RPBE predicts that Bi<sub>2</sub>P<sub>2</sub>Te<sub>3</sub> (space group R-3m, rhombohedral) (same cell size and shape as Bi<sub>2</sub>P<sub>2</sub>Se<sub>3</sub>) has a theoretical E<sub>gap</sub> of 0.00 eV.